According to LAK on r2SCAN geometries, an O atom (bonded to 3 Ga; 2.48 Å from the defect) at an O vacancy holding two H (charge 0; as two H on metals; the missing O was bonded to 1 In and 2 Ga; nearest metals Ga at 1.6 Å, Ga at 2.1 Å, In at 2.4 Å, Ga at 3.2 Å and Ga at 3.6 Å) in amorphous indium gallium oxide with an atomic In:Ga ratio of 1:5 (remark: such values missed their lab check; a learned potential made the glass) has a quadrupole coupling C_Q of ¹⁷O of 5.35 MHz.
According to r2SCAN+rVV10, the band of the antisymmetric Si-N stretch of NH bonded to two Si (one mode per cell) on amorphous Si3N4 with 4.3 F and 4.3 NH per nm² (1.2 nm² surface cell) (remark: such values missed their lab check in r2SCAN+rVV10; one small patch, and a learned potential made the glass) has a harmonic wavenumber of 959 cm-1.
At the r2SCAN ΔSCF on r2SCAN+rVV10 geometries level, an N atom (bonded to 2 C and Hf, and to Hf of the surface; one of 2 alike) of intact adsorbed Hf(NMe2)4 on bare monoclinic HfO2(001) (coverage 0.95 per nm²) (remark: its lab check passed, but had no case like this; the surface is metastable, as it has a lower form; partly dissociated, with a bond stretched by over 18%; includes a rearrangement of the slab) shows a core-level N 1s binding energy (from the vacuum level of the adsorbate-free surface, calibrated to one measured line) of 403.18 eV.
At the HSE level, an O vacancy near the o-Hf0.5Zr0.5O2(100)/a-Al2O3 interface (in orthorhombic Hf0.5Zr0.5O2, 2.1 Å from interface 1, at a mixed 2Hf/1Zr coordinated site) (remark: one site in one model; shallow levels aren't counted) shows a stable charge with the Fermi level at the VBM of orthorhombic Hf0.5Zr0.5O2 of 2 e and a stable charge with the Fermi level at the CBM of orthorhombic Hf0.5Zr0.5O2 of -2 e.
According to RPBE on r2SCAN+rVV10 geometries, a shorted FeCAP made of (001)-oriented Pca21 Hf0.5Zr0.5O2 and Mo(110) electrodes (8 cation planes thick, ordered alloy, bcc Mo strained to fit the film, abrupt single-domain model, polarization counted from cubic fluorite, with 1/2 O added and 1/2 H added for each outermost cation at its top interface, polarized toward the top interface) (remark: not checked against measurements) has a shift of the top interface's electron barrier from the stoichiometric interface's of 0.04 eV.
According to r2SCAN+rVV10//rev-vdW-DF2, Al(C2H5)F on Al/Ru-terminated RuAl(110) (remark: the same calculation in rev-vdW-DF2 missed its lab check; the slab's lower magnetic state isn't used) has a formation energy (against Al(s), CH4(g), HF(g) and H2(g)) of -1.76 eV.
At the r²SCAN level, a magnesium-for-indium substitution paired with phosphorus on the indium site (Mg(In)–P(In)) in InP (charge -1, C1 symmetry, atom: the defect's Mg, with 4 P as neighbours) (remark: further local modes may be missing) shows a single-atom (Einstein) wavenumber (stiffest axis, with all other atoms held) of 285 cm-1, a single-atom (Einstein) wavenumber (middle axis, with all other atoms held) of 264 cm-1 and a single-atom (Einstein) wavenumber (softest axis, with all other atoms held) of 237 cm-1.
At the rev-vdW-DF2 level, a HfSSe (Se-Hf-S from the bottom) on SnS2 bilayer sliding from AbC AcB to AbC BaC stacking (site letters run upward, cations lowercase and anions uppercase, layers constrained to equal in-plane lattice constants) (remark: not checked against measurements; sensitive to the choice of valence shells) shows an interlayer binding energy (in AbC BaC stacking) of 18.10 meV/Å², a sliding barrier (out of AbC BaC stacking) of 19.20 meV per unit cell, a sliding barrier per area (out of AbC BaC stacking) of 1.642 meV/Å², a sliding barrier (out of AbC AcB stacking) of 11.10 meV per unit cell and a peak interlayer shear stress (out of AbC BaC stacking) of 372 MPa.
At the HSE06 on r2SCAN+rVV10 geometries level, a free-standing (001) film of 6 cation layers cut from polar orthorhombic (Pca21) ZrO2 (polar axis c, 1×2 cell, with 1 × (O²⁻ added on the positive face and O²⁻ taken off on the negative face) per 53 Å² cell) (remark: not checked against measurements; it may have no barrier to the lower form; only metastable; the k-mesh can miss a band edge) shows a calculated band gap (counting any surface states) of 5.0 eV.
According to harmonic transition-state theory on r2SCAN+rVV10//rev-vdW-DF2, the reaction Hf(NH2)(Cp)* + H* → Hf(NH2)* + CpH* on Hf/N-terminated HfN(100) (remark: the same calculation in rev-vdW-DF2 missed its lab check on barriers; close to its periodic image, so may depend on the cell's size; only an estimate, as no saddle converged) has a log10 of the backward rate constant in s⁻¹ (300 °C, per site at unit coverages) of 9.5.
At the HSE level, Cu on Hf's site in HfSiO4 (I41/amd) (charge 0, spin 3/2, about Cs symmetry, nucleus: O with 1 Si at 1.63 Å, 1 Cu at 1.98 Å and 1 Hf at 2.27 Å, 1.98 Å from the atom with the most spin) (remark: a lower, rearranged state exists; the ground state is unsure) shows a principal ¹⁷O hyperfine value (smallest in size) of -17.4 MHz, a principal ¹⁷O hyperfine value (middle in size) of -17.6 MHz, a principal ¹⁷O hyperfine value (largest in size) of -38.1 MHz and a core-polarization part of the isotropic ¹⁷O hyperfine coupling of 5.39 MHz.
At the rev-vdW-DF2 level, the fragmentation of surface-bound Mo(PF3)6 into surface-bound Mo(PF3)5 and PF3 on the (001) face of beta-Mo2N terminated by molybdenum and nitrogen (remark: this method missed its lab check; a lower path, on which other bonds change too, may exist; only an estimate, as no saddle converged; further bonds break past the saddle) shows an activation barrier from the adsorbed reactant of 0.82 eV and an energy of the transition state relative to the gas-phase reactant of 0.24 eV.
At the rev-vdW-DF2 on r2SCAN+rVV10 geometries level, one H2 molecule in GeSe2 with an amorphous structure (lowest-energy solute site in one amorphous cell, centred 3.56 Å from the nearest atom of the solute-free host, minimum solute–host separation r(H–Se) = 3.33 Å) (remark: not checked against measurements; a learned potential made the glass) shows a solution energy (from the free gas, negative if bound) of -0.15 eV.
At the rev-vdW-DF2 level, the reaction MoH2Cp2* → MoH2(Cp)* + (Cp)* on Mo(110) precovered with 11.4 NH per nm² (supercell area of 1.75 nm²) shows a Mo-C distance in the transition state (breaking bond) of 2.89 Å, a magnitude of the transition state's imaginary frequency (rigid slab) of 73 cm-1, a net Bader charge on the adsorbate in the transition state of -0.56 e and a zero-point correction to the forward barrier of -0.09 eV.
According to r²SCAN, an O atom (bonded to 2 Ga and 1 Zn at 1.80 to 2.05 Å) in amorphous Ga-Zn oxide (Ga:Zn = 5:1) (defect-free, quenched sample 6) (remark: such values missed their lab check; a learned potential made the glass; the sign means little, as η is near 1) has a quadrupole coupling C_Q of ¹⁷O of 5.43 MHz and a field-gradient asymmetry η of 0.99.
According to transition-state theory with Eckart tunneling on r2SCAN-D4//ωB97X-D3(BJ), the protolysis of CpIn by CH3OH in the gas phase, giving In(CH3O) and cyclopentadiene (remark: the same calculation in ωB97M-V missed its lab check on rates) has a log10 of the rate constant in cm³ molecule⁻¹ s⁻¹ (100 °C, high-pressure limit) of -19.1, a log10 of the rate constant in cm³ molecule⁻¹ s⁻¹ (200 °C, high-pressure limit) of -17.9, a log10 of the rate constant in cm³ molecule⁻¹ s⁻¹ (300 °C, high-pressure limit) of -17.1 and a log10 of the rate constant in cm³ molecule⁻¹ s⁻¹ (400 °C, high-pressure limit) of -16.5.